Calculated properties

According to HSE06, tetragonal GdSc2ZnN (P4/mmm) has an enthalpy of formation of -0.9 eV/atom.
According to r2SCAN, orthorhombic MgIrRuCoC (Pmmm) has an atomic volume of 12 Å³ per atom.
According to PBEsol, orthorhombic Ca2In6SiGe (Amm2) has an atomic volume of 26 Å³ per atom.
According to mBEEF, SeO2 (P42/mbc) (at 4.5 GPa) has a calculated Eg (direct) of 4.101 eV.
At the r2SCAN+D3(BJ) level, monoclinic ordered NiTe0.5Se1.5 (Pm) (remark: doubtful: the cells may differ in a second way, such as a distortion that only some of them made, so their differences needn't come from the stated change) shows an energy relative to the R-3m ordering of -32.52 meV per atom.
According to r2SCAN+SOC, cubic LaLi5 (F-43m) has an enthalpy of formation of 0.1 eV/atom.
At the rev-vdW-DF2 level, tetragonal TeOCl4 (I4/m) shows a Voigt–Reuss–Hill shear modulus of 14.26 GPa, a Young's modulus E in the Hill approximation of 35.50 GPa and a Poisson's ratio (Voigt–Reuss–Hill average) of 0.245.
According to rev-vdW-DF2, Sr2CoO2Cl2 (I4/mmm) has an atomic volume of 17 Å³ per atom.
At the r2SCAN+rVV10 level, rhombohedral MnPb3O8 (R-3m) shows an electron band mass of 0.16 m0.
According to PBEsol, tetragonal Sr3In2O6 (I4/mmm) has an optical transition energy (median) of 7.128 eV.
At the PBEsol level, tetragonal LaCdIn5 (P4/mmm) shows a Voigt–Reuss–Hill shear modulus of 20.84 GPa, a Young's modulus E in the Hill approximation of 55.23 GPa, a C11 of 78.65 GPa, a C12 of 34.75 GPa, a C13 of 41.03 GPa and a C44 of 21.59 GPa.
At the PBEsol level, rhombohedral ZnSc4As4S (R3m) (ε_[11-20] = -1%, uniaxial) shows a calculated bandgap of 1.0 eV.
At the rev-vdW-DF2 level, BiPOS2 (P4/nmm) shows an atomic volume of 18 Å³ per atom.
At the MACE-MPA-0 (machine-learned potential) level, MgCd3S3Se (Pmmm) shows an atomic volume of 21 Å³ per atom.
According to PBEsol, orthorhombic Ba2Bi2S7 (Imma) has an enthalpy of formation of -0.8 eV/atom.
According to mBEEF, tetragonal ZrTaCoSi2 (I-4m2) has an enthalpy of formation of -0.4 eV/atom.
According to r2SCAN, tetragonal SrMnP (P4/nmm) (at 4.5 GPa) has a magnetic moment per atom of 0.6 μB/atom.
At the HSE06+D3 level, C8H10INO (P-1) shows a calculated bandgap of 3.1 eV.
At the PET-OMat-S (machine-learned potential) level, monoclinic MgNbVO6 (Cm) shows a Voigt–Reuss–Hill shear modulus of 36.11 GPa, a Young's modulus E in the Hill approximation of 95.73 GPa, a Poisson's ratio (Voigt–Reuss–Hill average) of 0.325, a polycrystalline longitudinal sound velocity of 5.925 km s⁻¹, a polycrystalline shear wave velocity of 3.014 km s⁻¹ and an elastic-constant Debye temperature TD of 436.1 K.
At the SevenNet-0 (machine-learned potential) level, Cd6TiO8 (Fm-3m) shows a polycrystalline longitudinal sound velocity of 5.090 km s⁻¹, a polycrystalline shear wave velocity of 2.341 km s⁻¹ and an elastic-constant Debye temperature TD of 325.9 K.
At the PET-OMAD-S (machine-learned potential) level, rhombohedral Ga6AlAsSb6 (R3m) ((0001) biaxial strain, ε = -2%) shows a strain-induced change in total energy of 7.780 meV per atom and an average of the two in-plane principal stresses (tension taken as positive) of -2.311 GPa.
According to optB88-vdW, orthorhombic Y2ScHf3Ir6 (Immm) has a density of states within about 0.4 eV of the Fermi energy of 0.646 states/eV per atom.
According to r2SCAN+D3(BJ), tetragonal CSe2 (P4_2/mnm) has a Voigt–Reuss–Hill shear modulus of 2.11 GPa, a Young's modulus E in the Hill approximation of 5.58 GPa, a C11 of 6.29 GPa, a C12 of 3.93 GPa and a C13 of 5.50 GPa.
At the PBEsol level, rhombohedral KF2H (R-3m) shows a total (electronic + ionic) dielectric constant of 4.